Simulation summary

Crystal & System & Method & Remark & Result \\
\hline
aminated m-HfO2(001) with 3.8 bridging NH2/nm² and 3.8 bridging OH/nm² & F atom (bonded to 2 Hf of the surface) of reacted WF6 (split into F5H2NW (with NH2 from the slab, on Hf and O) and F (on Hf)), coverage 0.95 per nm² & PBEsol ΔSCF on r2SCAN+rVV10 geometries & its lab check passed, but had no case like this; the surface is metastable, as it has a lower form; other products may be lower & F 1s core ionization energy (relative to the vacuum level of the surface with no adsorbate, calibrated using one experimental peak) 689.24 eV \\
Si(110)–SiO2 interface & added F atom (bonded to 1 Si at 1.59 Å; 2.0 Å into the amorphous SiO2 from the interface) at a Si dangling bond (backed by two O and one Si) with added F (charge 0; 1.7 Å into the amorphous SiO2 from the interface) in a stack & PBEsol ΔSCF on HSE06 geometries & atoms' shifts narrowly missed their lab check; one small model of the interface & Si-VBM-referenced F 1s binding energy Eb with single-line calibration to experiment 685.90 eV \\
pristine MgO (100) facet & F atom (in FN; bonded to N, and to Mg of the surface) of reacted NF3 (split into FN (on Mg and O) and 2 × F (on Mg)), coverage 0.71 per nm² & HSE06 ΔSCF on r2SCAN+rVV10 geometries & its lab check passed, but had no case like this; other products may be lower; less sure, as electrons probably drifted into a level that the hole pulls down & F 1s core ionization energy (relative to the vacuum level of the surface with no adsorbate, calibrated using one experimental peak) 689.54 eV \\
Si0.5Ge0.5(100) with OH and H coadsorbed at the Si and Ge sites, respectively, of every dimer, on alternate sides of the row & F atom (bonded to Si of the surface; F-surface Si 1.59 Å) of reacted ClF3 (split into Cl (on Si) and 3 × F (on Si)), coverage 0.82 per nm² & r2SCAN ΔSCF on r2SCAN+rVV10 geometries & one random arrangement of the alloy; other products may be lower & F 1s core ionization energy (relative to the vacuum level of the surface with no adsorbate, calibrated using one experimental peak) 690.87 eV \\
clean α-Al2O3(0001) & F atom (in F3S; bonded to S; F-S 1.60 Å) of reacted SF4 (split into F3S (on O) and F (on Al)), coverage 0.73 per nm² & r2SCAN ΔSCF on r2SCAN+rVV10 geometries & its lab check passed, but had no case like this; other products may be lower & F 1s core ionization energy (relative to the vacuum level of the surface with no adsorbate, calibrated using one experimental peak) 692.05 eV \\
bare C54-TiSi2(001) & F atom (bonded to C) of intact adsorbed CF, coverage 0.64 per nm² & PBEsol ΔSCF on r2SCAN+rVV10 geometries & its lab check passed, but had no case like this; the thin slab distorts; the surface is metastable, as it has a lower form; at best metastable, as a reacted form is lower & F 1s core-level binding energy relative to EF (calibrated against one experimental peak) 685.51 eV \\
adsorbate-free (111) surface of CoSi2 with Si/Co/Si as its top three atomic layers & F atom (bonded to Mo; 3.0 Å above the adsorbate-free surface's top heavy atom) of intact adsorbed MoF6, coverage 0.91 per nm² & PBEsol ΔSCF on r2SCAN+rVV10 geometries & its lab check passed, but had no case like this; partly dissociated, with a bond stretched by over 18%; at best metastable, as a reacted form is lower & F 1s core-level binding energy relative to EF (calibrated against one experimental peak) 683.90 eV \\
bare Co(0001) slab & F atom (in F5W; bonded to W) of the adsorbed product of the step WF6 → WF5* + F*, coverage 1.19 per nm² & RPBE ΔSCF on r2SCAN+rVV10 geometries & its lab check passed, but had no case like this; the product may have lower forms & F 1s core-level binding energy relative to EF (calibrated against one experimental peak) 684.34 eV \\